We ran ωB97M-V//ωB97X-D3(BJ) on the gas-phase dissociative ionization e⁻ + Ru(OMe) → Ru + OCH3⁺ (rearranged) + 2 e⁻ (remark: not checked against measurements; an atom's spin-orbit lowering may be too small) and found that its minimum energy thermochemically required for the reaction at 0 K is 10.06 eV. When the gas-phase dissociative ionization e⁻ + IrCp(CNMe) → Ir(CNMe) + Cp⁺ + 2 e⁻ (CNMe: methyl isocyanide) is calculated with r²SCAN-D4//ωB97X-D3(BJ) (remark: not checked against measurements; a ground state's spin is unsure), the minimum energy thermochemically required for the reaction at 0 K is 11.36 eV. When fragmentation of a free WO molecule into W⁺ + O⁻ by inelastic electron scattering is calculated with ωB97M-V//ωB97X-D3(BJ) (remark: not checked against measurements; includes a large, rough spin-orbit shift; a ground state's spin is unsure), the minimum energy thermochemically required for the reaction at 0 K is 13.42 eV. We ran ωB97M-V//ωB97X-D3(BJ) on the gas-phase ion-pair formation e⁻ + PCl2(OiPr) → PCl2⁻ + OiPr⁺ (rearranged) + e⁻ (remark: not checked against measurements) and found that its minimum energy thermochemically required for the reaction at 0 K is 7.80 eV.